Calculated properties

r2SCAN+D3(BJ) run on gasparite-(La) (LaAsO4), Ge substituting for As, 1 in 4 finished: net spin moment of the cell = 1 μB, largest spin moment on one atom = 0.687 μB
r2SCAN meta-GGA run on Na4AgCl5 (C2/m), Se substituting for Cl (site 2 of 3), 1 in 15 finished: net spin moment of the cell = 1 μB, largest spin moment on one atom = 0.503 μB
r2SCAN meta-GGA run on 3C-SiC (F-43m, cubic), Nb substituting for Si, 1 in 27 (remark: doubtful) finished: net spin moment of the cell = 0.389 μB, largest spin moment on one atom = 0.027 μB
r2SCAN meta-GGA run on chalcopyrite MgSiAs2, Sn substituting for As, 1 in 32 finished: net spin moment of the cell = 1 μB, largest spin moment on one atom = 0.200 μB